Calculated properties

Pd1 Ru3 [Pm-3m] was studied in PET-OMat-S (machine-learned potential), where its formation energy per atom equals 0.25 eV per atom.
Within DFT-LDA, Cu3 Sn1 [P6_3/mmc] (-2% (0001) biaxial strain) is found to have a density of states within about 0.2 eV of the Fermi energy of 0.252 states/eV per atom and a ⟨σ_∥⟩ (tension positive) of -4.216 GPa.
Within B3LYP, zinc-blende ScN [F-43m] is found to have a computed lowest direct band-gap energy E_dir of 4.080 eV. In experiments on ScN (rock-salt, Fm-3m), the smallest direct gap is 2.1 eV.
Within PBE+D3, As1 In5 P4 [R3m] (-1.5% (0001) biaxial strain) is found to have an energy relative to the unstrained structure of 4.839 meV/atom and a ⟨σ_∥⟩ (tension positive) of -1.973 GPa.
Li2 Mg1 [Cmcm] was studied in DFT-LDA, where its density of states within about 0.2 eV of the Fermi energy equals 0.474 states/eV per atom.
Mn1 Rh1 [P4/mmm] was studied in DFT-LDA (remark: not the ground state), where its density of states within about 0.2 eV of the Fermi energy equals 1.136 states/eV per atom, its mean carrier speed at the Fermi energy equals 4.407 10⁵ m/s, its spin polarisation in the vicinity of the Fermi level equals 15.88 % and its largest on-site spin moment equals 0.939 μ_B. Experiment gives it an ordered moment of 2.3 μB (tetragonal CuAu (L1_0) type, for Mn, 77 K, neutron diffraction).
TaWSi2 [P4/mmm] was studied in GGA-PBE, where its density of states within about 0.2 eV of the Fermi energy equals 0.680 states/eV per atom and its mean carrier speed at the Fermi energy equals 5.598 10⁵ m/s.
An isolated sheet of As2 Br2 Cl1 I3 was studied in HSEsol, where its computed E_g equals 3.08 eV.